We ran binary-encounter-Bethe (BEB) theory on Hartree-Fock orbitals with an ωB97M-V threshold on gaseous SiH2(NEt2) (name: (diethylamido)dihydridosilicon) (remark: this method missed its lab check) and found that its maximum of the total ionization cross section σ_ion(E) for electron collisions is 16.8 Å².
When gaseous PH2(iPr) (name: isopropylphosphine) is calculated with binary-encounter-Bethe (BEB) theory on Hartree-Fock orbitals with an ωB97M-V threshold (remark: this method missed its lab check), the maximum of the total ionization cross section σ_ion(E) for electron collisions is 12.4 Å².
When gaseous RuOCl2 (name: dichlorooxoruthenium) is calculated with binary-encounter-Bethe (BEB) theory on G0W0 levels//ωB97X-D3(BJ) (remark: not checked against measurements; a ground state's spin is unsure), the maximum of the total ionization cross section σ_ion(E) for electron collisions is 13.2 Å² and the electron energy at the ionization cross section maximum is 76 eV.
We ran binary-encounter-Bethe (BEB) theory on Hartree-Fock orbitals with an ωB97M-V threshold on gaseous Zn(OtBu) (name: (tert-butoxo)zinc) (remark: this method missed its lab check) and found that its maximum of the total ionization cross section σ_ion(E) for electron collisions is 14.9 Å².
When gaseous Se(iPr)Cl (name: chloro(isopropyl)selenium) is calculated with binary-encounter-Bethe (BEB) theory on Hartree-Fock orbitals with an ωB97M-V threshold (remark: this method missed its lab check), the maximum of the total ionization cross section σ_ion(E) for electron collisions is 15.1 Å².
We ran binary-encounter-Bethe (BEB) theory on G0W0 levels//ωB97X-D3(BJ) on gaseous SiF(NH2) (name: amidofluorosilicon) (remark: this method missed its lab check) and found that its maximum of the total ionization cross section σ_ion(E) for electron collisions is 6.93 Å².
When gaseous Te(iPr) (name: isopropyltellurium) is calculated with binary-encounter-Bethe (BEB) theory on Hartree-Fock orbitals with an ωB97M-V threshold (remark: this method missed its lab check; a structure keeps a stray imaginary mode), the maximum of the total ionization cross section σ_ion(E) for electron collisions is 13.4 Å².
When gaseous SiF2(SMe) (name: difluoro(methanethiolato)silicon) is calculated with binary-encounter-Bethe (BEB) theory on Hartree-Fock orbitals with an ωB97M-V threshold (remark: this method missed its lab check), the maximum of the total ionization cross section σ_ion(E) for electron collisions is 10.3 Å².
When gaseous Ni(CO)3(N2) (name: tricarbonyl(dinitrogen)nickel) is calculated with binary-encounter-Bethe (BEB) theory on G0W0 levels//ωB97X-D3(BJ) (remark: not checked against measurements), the maximum of the total ionization cross section σ_ion(E) for electron collisions is 15.9 Å² and the electron energy at the ionization cross section maximum is 102 eV.
When gaseous TeH(SMe) (name: hydrido(methanethiolato)tellurium) is calculated with binary-encounter-Bethe (BEB) theory on Hartree-Fock orbitals with an ωB97M-V threshold (remark: this method missed its lab check), the maximum of the total ionization cross section σ_ion(E) for electron collisions is 12.3 Å².
We ran binary-encounter-Bethe (BEB) theory on Hartree-Fock orbitals with an ωB97M-V threshold on gaseous Cu(dmae)2 (name: bis(2-dimethylaminoethoxo)copper) (remark: not checked against measurements; its ionization threshold is unsure) and found that its maximum of the total ionization cross section σ_ion(E) for electron collisions is 29.5 Å² and its electron energy at the ionization cross section maximum is 86 eV.
When gaseous TiFCl (name: chlorofluorotitanium) is calculated with binary-encounter-Bethe (BEB) theory on G0W0 levels//ωB97X-D3(BJ) (remark: not checked against measurements), the maximum of the total ionization cross section σ_ion(E) for electron collisions is 8.55 Å² and the electron energy at the ionization cross section maximum is 80 eV.